Simulation summary

- Sr2ThMn2As4 (R-3m, no. 166): r²SCAN density-of-states mass of the electrons 1.91 mₑ, electron mass in the lightest direction 0.48 mₑ, electron mass in the heaviest direction 1.97 mₑ, electrons' distance to the next band at their edge 1.00 eV, density-of-states mass of the holes 1.41 mₑ, hole mass in the lightest direction 0.43 mₑ
- Cs2MnGeCl6 (Amm2, no. 38): r2SCAN+rVV10 density-of-states mass of the electrons 0.85 mₑ, electron mass in the lightest direction 0.54 mₑ, electron mass in the heaviest direction 0.91 mₑ, electrons' distance to the next band at their edge 0.09 eV, density-of-states mass of the holes 0.56 mₑ, hole mass in the lightest direction 0.22 mₑ
- Lu2CCl2 (P3m1, no. 156): r2SCAN+rVV10 density-of-states mass of the electrons 3.49 mₑ, electron mass in the lightest direction 0.43 mₑ, electrons' distance to the next band at their edge 3.18 eV, density-of-states mass of the holes 10.50 mₑ, hole mass in the lightest direction 1.68 mₑ, holes' distance to the next band at their edge 0.00 eV
- Th2WTeO10 (P-1, no. 2): r²SCAN density-of-states mass of the electrons 2.41 mₑ, electron mass in the lightest direction 0.71 mₑ, electron mass in the heaviest direction 4.64 mₑ, electrons' distance to the next band at their edge 0.62 eV, density-of-states mass of the holes 3.31 mₑ, hole mass in the lightest direction 1.66 mₑ
- Tl17O7Br3 (P6_3/mmc, no. 194): r2SCAN+rVV10 density-of-states mass of the electrons 0.87 mₑ, electron mass in the lightest direction 0.22 mₑ, electron mass in the heaviest direction 14.39 mₑ, electrons' distance to the next band at their edge 0.00 eV, density-of-states mass of the holes 3.66 mₑ, hole mass in the lightest direction 0.57 mₑ
- SrAl2P2 (P6_3/mmc, no. 194): r2SCAN+rVV10 density-of-states mass of the electrons 1.59 mₑ, electron mass in the lightest direction 0.26 mₑ, electron mass in the heaviest direction 4.35 mₑ, electrons' distance to the next band at their edge 0.05 eV, density-of-states mass of the holes 0.32 mₑ, hole mass in the lightest direction 0.11 mₑ
- LiLu2CuTe4 (P2_1/m, no. 11): r2SCAN+rVV10 density-of-states mass of the electrons 1.59 mₑ, electron mass in the lightest direction 0.34 mₑ, electron mass in the heaviest direction 2.36 mₑ, electrons' distance to the next band at their edge 0.14 eV, density-of-states mass of the holes 0.67 mₑ, hole mass in the lightest direction 0.29 mₑ
- MgInS2Br (R-3m): r²SCAN density-of-states mass of the electrons 1.40 mₑ, electron mass in the lightest direction 0.39 mₑ, electron mass in the heaviest direction 3.33 mₑ, electrons' distance to the next band at their edge 0.27 eV, density-of-states mass of the holes in r2SCAN 6.35 mₑ, hole mass in the lightest direction 2.05 mₑ
- Ba4Sb2O (I4mm): r²SCAN density-of-states mass of the electrons 0.31 mₑ, electron mass in the lightest direction 0.20 mₑ, electron mass in the heaviest direction 0.88 mₑ, electrons' distance to the next band at their edge 0.40 eV, density-of-states mass of the holes 0.95 mₑ, hole mass in the lightest direction 0.27 mₑ
- InBr (Pm-3m, no. 221): r2SCAN+rVV10 density-of-states mass of the electrons 0.39 mₑ, electron mass in the lightest direction 0.18 mₑ, electron mass in the heaviest direction 0.18 mₑ, electrons' distance to the next band at their edge 3.92 eV, density-of-states mass of the holes 0.62 mₑ, hole mass in the lightest direction 0.27 mₑ
- NaCdP (Pnma, no. 62): r²SCAN density-of-states mass of the electrons 0.08 mₑ, electron mass in the lightest direction 0.07 mₑ, electron mass in the heaviest direction 0.10 mₑ, electrons' distance to the next band at their edge 0.51 eV, density-of-states mass of the holes 1.02 mₑ, hole mass in the lightest direction 0.33 mₑ
- CdI2-type SiS2: r2SCAN+rVV10 density-of-states mass of the electrons 2.36 mₑ, electron mass in the lightest direction 0.27 mₑ, electron mass in the heaviest direction 4.33 mₑ, electrons' distance to the next band at their edge 3.67 eV, density-of-states mass of the holes 3.98 mₑ, hole mass in the lightest direction 0.41 mₑ
- alpha-quartz GeO2 (P3121): r²SCAN density-of-states mass of the electrons 0.418 mₑ, electron mass in the lightest direction 0.396 mₑ, electron mass in the heaviest direction 0.439 mₑ, least vertical distance from the electrons' band to the next, near its edge 4.29 eV, density-of-states mass of the holes 24.047 mₑ, hole mass in the lightest direction 4.439 mₑ
- Tl2PbHfSe4 (C2/c, no. 15): r2SCAN+rVV10 density-of-states mass of the electrons 0.31 mₑ, electron mass in the lightest direction 0.23 mₑ, electron mass in the heaviest direction 0.45 mₑ, electrons' distance to the next band at their edge 0.81 eV, density-of-states mass of the holes 0.34 mₑ, hole mass in the lightest direction 0.20 mₑ
- InGa2Se2S (Cm, no. 8): r2SCAN+rVV10 density-of-states mass of the electrons 0.16 mₑ, electron mass in the lightest direction 0.15 mₑ, electron mass in the heaviest direction 0.17 mₑ, electrons' distance to the next band at their edge 0.76 eV, density-of-states mass of the holes 0.87 mₑ, hole mass in the lightest direction 0.16 mₑ
- beta-TlInS2: r2SCAN+rVV10 density-of-states mass of the electrons 0.28 mₑ, electron mass in the lightest direction 0.19 mₑ, electron mass in the heaviest direction 0.40 mₑ, electrons' distance to the next band at their edge 0.26 eV, density-of-states mass of the holes 0.50 mₑ, hole mass in the lightest direction 0.23 mₑ
- Sn4Se3I2 (P-3m1, no. 164): r2SCAN+rVV10 density-of-states mass of the electrons 0.32 mₑ, electron mass in the lightest direction 0.29 mₑ, electron mass in the heaviest direction 0.42 mₑ, electrons' distance to the next band at their edge 0.84 eV, density-of-states mass of the holes 0.12 mₑ, hole mass in the lightest direction 0.10 mₑ
- CaMgZn4As4 (P-3m1): r²SCAN density-of-states mass of the electrons 1.12 mₑ, electron mass in the lightest direction 0.23 mₑ, electron mass in the heaviest direction 0.62 mₑ, electrons' distance to the next band at their edge 1.02 eV, density-of-states mass of the holes 0.96 mₑ, hole mass in the lightest direction 0.50 mₑ
- CuNbO3 (R3c): r²SCAN density-of-states mass of the electrons 3.06 mₑ, electron mass in the lightest direction 0.61 mₑ, electron mass in the heaviest direction 1.32 mₑ, electrons' distance to the next band at their edge 0.76 eV, density-of-states mass of the holes 11.36 mₑ, hole mass in the lightest direction 2.89 mₑ
- RbHg2AsBr2 (P-4m2, no. 115): r2SCAN+rVV10 density-of-states mass of the electrons 0.14 mₑ, electron mass in the lightest direction 0.11 mₑ, electron mass in the heaviest direction 0.25 mₑ, electrons' distance to the next band at their edge 2.28 eV, density-of-states mass of the holes 3.20 mₑ, hole mass in the lightest direction 0.27 mₑ
- Ba2Cd(BO3)2 (C2/m, no. 12): r²SCAN density-of-states mass of the electrons 0.48 mₑ, electron mass in the lightest direction 0.39 mₑ, electron mass in the heaviest direction 0.63 mₑ, electrons' distance to the next band at their edge 1.10 eV, density-of-states mass of the holes 2.60 mₑ, hole mass in the lightest direction 0.74 mₑ
- Ba2Cd2As3 (C2/m, no. 12): r2SCAN+rVV10 density-of-states mass of the electrons 0.41 mₑ, electron mass in the lightest direction 0.21 mₑ, electron mass in the heaviest direction 1.97 mₑ, electrons' distance to the next band at their edge 0.49 eV, density-of-states mass of the holes 1.10 mₑ, hole mass in the lightest direction 0.19 mₑ
- elpasolite Cs2KScCl6: r2SCAN+rVV10 density-of-states mass of the electrons 10.72 mₑ, electron mass in the lightest direction 3.44 mₑ, electron mass in the heaviest direction 3.44 mₑ, electrons' distance to the next band at their edge 0.29 eV, density-of-states mass of the holes 10.43 mₑ, hole mass in the lightest direction 3.00 mₑ
- HfSn2S6 (P-3m1, no. 164): r2SCAN+rVV10 density-of-states mass of the electrons 1.82 mₑ, electron mass in the lightest direction 0.40 mₑ, electron mass in the heaviest direction 6.52 mₑ, electrons' distance to the next band at their edge 0.26 eV, density-of-states mass of the holes 4.26 mₑ, hole mass in the lightest direction 0.65 mₑ
- PbHfO3 (Pbam): r²SCAN density-of-states mass of the electrons 0.38 mₑ, electron mass in the lightest direction 0.25 mₑ, electron mass in the heaviest direction 0.54 mₑ, electrons' distance to the next band at their edge 1.16 eV, density-of-states mass of the holes 1.32 mₑ, hole mass in the lightest direction 0.64 mₑ
- SiN (Pbca, no. 61): r²SCAN density-of-states mass of the electrons 2.34 mₑ, electron mass in the lightest direction 1.08 mₑ, electron mass in the heaviest direction 1.54 mₑ, electrons' distance to the next band at their edge 0.20 eV, density-of-states mass of the holes 0.58 mₑ, hole mass in the lightest direction 0.27 mₑ
- CaSnN2 (P6_3/mmc, no. 194): r²SCAN density-of-states mass of the electrons 0.21 mₑ, electron mass in the lightest direction 0.21 mₑ, electron mass in the heaviest direction 0.22 mₑ, electrons' distance to the next band at their edge 0.84 eV, density-of-states mass of the holes 1.50 mₑ, hole mass in the lightest direction 0.33 mₑ
- Sb3AsO2S4 (P2_1, no. 4): r2SCAN+D4 density-of-states mass of the electrons 2.05 mₑ, electrons' least distance to the next band, among the states near their edge 0.00 eV, electron mass in the lightest direction 0.19 mₑ, electrons' distance to the next band at their edge 0.00 eV, density-of-states mass of the holes 1.98 mₑ, holes' least distance to the next band, among the states near their edge 0.00 eV
- BaCuSi2P3 (P21/m): r2SCAN+rVV10 density-of-states mass of the electrons 0.46 mₑ, electron mass in the lightest direction 0.23 mₑ, electron mass in the heaviest direction 1.41 mₑ, electrons' distance to the next band at their edge 0.73 eV, density-of-states mass of the holes 0.83 mₑ, hole mass in the lightest direction 0.37 mₑ
- GaSi3P (Pmn2_1, no. 31): r²SCAN density-of-states mass of the electrons 1.06 mₑ, electron mass in the lightest direction 0.31 mₑ, electron mass in the heaviest direction 0.40 mₑ, electrons' distance to the next band at their edge 0.03 eV, density-of-states mass of the holes 0.72 mₑ, hole mass in the lightest direction 0.24 mₑ
- TlOBr (R-3m, no. 166): r2SCAN+rVV10 density-of-states mass of the electrons 0.15 mₑ, electron mass in the lightest direction 0.142 mₑ, electron mass in the heaviest direction 0.169 mₑ, electrons' distance to the next band at their edge 2.20 eV, density-of-states mass of the holes 6.62 mₑ, hole mass in the lightest direction 2.216 mₑ
- SrAl4O7 (C2/c, no. 15): r²SCAN density-of-states mass of the electrons 0.44 mₑ, electron mass in the lightest direction 0.42 mₑ, electron mass in the heaviest direction 0.45 mₑ, electrons' distance to the next band at their edge 2.68 eV, density-of-states mass of the holes 6.55 mₑ, hole mass in the lightest direction 0.69 mₑ